Calculated properties

| Compound | Symmetry | Theory | Result |
|---|---|---|---|
| gallium aluminum antimonide Ga₂AlSb₃ | I4̄m2 | r²SCAN+rVV10 | one-dimensional rms displacement of Ga atoms at 0 K 0.045 Å; one-dimensional rms displacement of Al atoms at 0 K 0.054 Å; one-dimensional rms displacement of Sb atoms at 0 K 0.039 Å |
| lanthanum platinum boride LaPt₂B | P6₂22 | r2SCAN | one-dimensional rms displacement of La atoms at 0 K 0.035 Å; one-dimensional rms displacement of Pt atoms at 0 K 0.034 Å; one-dimensional rms displacement of B atoms at 0 K 0.060 Å |